Simulation summary

Formula, observed, Theory, Theoretical bandgap energy [eV]
chalcopyrite CdSnAs₂, "band gap 0.26 eV (chalcopyrite, 0 K)", HSE, 0.28